Compound; Space group; System; Functional; Result
WCoGdNaO6; #4; Co-site Cu, 1 in 4; PBEsol; "lattice constant a 5.351 Å; lattice constant b 5.493 Å; lattice constant c 7.728 Å; mean distance from the doped site to its 6 nearest neighbours 2.096 Å; change in volume per atom 0.446 %"
Co7Pd4Ni5; Pmm2; Ir substituting for Co (site 5 of 7), 14.3% Ir; r²SCAN; "lattice constant a 2.611 Å; lattice constant b 4.211 Å; lattice constant c 17.68 Å; mean distance from the doped site to its 12 nearest neighbours 2.621 Å; change in volume per atom 2.462 %"
Mg3BN3; P4/mmm; Sb substituting for B, 1 in 8; r²SCAN; "lattice constant a 3.109 Å; lattice constant c 7.950 Å; mean distance from the doped site to its 2 nearest neighbours 1.968 Å; change in volume per atom 2.947 %"
SnPtMg2; #123; -; r²SCAN; "lattice constant a 3.150 Å; lattice constant c 7.752 Å"